DFT results

r2SCAN run on Al3Y3Si (space group Imm2, #44) finished: shear modulus μ = 49.4 GPa, Young's modulus of elasticity = 121 GPa, Poisson's ratio ν = 0.22, density = 3.85 g/cm3, B = 70.4 GPa, universal anisotropy factor A_U = 0.68
r2SCAN run on Pt3IrHf4 (space group Pmm2, #25), 193Ir Mössbauer effect finished: iridium isomer shift referenced to metallic iridium = 1.82 mm/s